We ran SCAN+rVV10 on Cs2Ba2AsSb (space group P4mm) (remark: doubtful: it includes the strain energy of another functional's geometry) and found that its formation enthalpy is -0.90 eV per atom.
We ran HSE06 on LaLiGa (space group P63/mmc) (remark: doubtful: it includes the strain energy of another functional's geometry) and found that its formation enthalpy is -0.37 eV per atom.
We ran PBEsol on FeCo3Pd4Ni6 (space group Pm) and found that its formation enthalpy is 0.08 eV per atom.
We ran PBEsol on Fe2CoPtNi2 (space group P4mm) and found that its formation enthalpy is -0.02 eV per atom.
We ran PBEsol on Y4AsSb2Se (space group P2/m) and found that its formation enthalpy is -1.48 eV per atom.
When LaNiGa3 (space group I4mm) is calculated with RPA@r2SCAN, the formation enthalpy is -0.64 eV per atom.
We ran MACE-MPA-0 (machine-learned potential) on ZnHgSSe (space group P3m1) and found that its formation enthalpy is -0.45 eV per atom.
We ran HSE06+D3(BJ) on Hf2TiSe3Te3 (space group P3m1) (remark: doubtful: it includes the strain energy of another functional's geometry) and found that its formation enthalpy is -1.18 eV per atom.
We ran SCAN+rVV10 on NaBe4Bi3 (space group R-3m) and found that its formation enthalpy is 0.29 eV per atom.
When Pb2SnSiAs4 (space group I-42m) is calculated with HSE06 (remark: doubtful: it includes the strain energy of another functional's geometry), the formation enthalpy is 0.14 eV per atom.
When Cr2Ru3Ga (space group P4/mmm) is calculated with PBEsol, the formation enthalpy is -0.02 eV per atom.
We ran PBEsol on MgLiCuSnSTe3 (space group P1) and found that its formation enthalpy is -0.53 eV per atom.
When M'-LuTaO4 (space group P2/c) is calculated with rSCAN (remark: doubtful: it includes the strain energy of another functional's geometry), the formation enthalpy is -3.57 eV per atom.
When HfZr2CrC4 (space group P-1) (P-1 order) is calculated with HSE06 (remark: doubtful: it includes the strain energy of another functional's geometry), the formation enthalpy is -0.58 eV per atom.
When Pb4MnSe2Te3 (space group I4mm) is calculated with PET-OMat-S (machine-learned potential) (remark: not the ground state), the formation enthalpy is -0.36 eV per atom.
When TaIr7 (space group Fm-3m) is calculated with rSCAN (remark: doubtful: it includes the strain energy of another functional's geometry), the formation enthalpy is -0.31 eV per atom.